Simulation summary

Crystal; Symmetry; Case; Functional; Remark; Highest phonon wavenumber at q = 0 (without LO–TO splitting) [cm^-1]
ZnCuSr2; R3m; under uniaxial strain of +3.6% in the [11-20] direction; HSE06 hybrid DFT; without LO-TO splitting; 152
A15 RhNb3; -; (001)-plane biaxial strain: +1.5%, cell clamped out of plane; PET-MAD-S 1.6 (machine-learned potential); without LO-TO splitting; 282
Zn3MgS2Se2; Pm; -; PET-MAD-S 1.6 (machine-learned potential); without LO-TO splitting; 349
PdCo2Ni; P4mm; -; DFT (PBEsol); without LO-TO splitting; 275